{"formula": "Al₅Ag₄La₂", "sg": "Immm, #71", "xc": "r²SCAN", "nearest neighbours (Ag–Al) [Å]": 2.67, "nearest neighbours (La–Ag) [Å]": 3.18}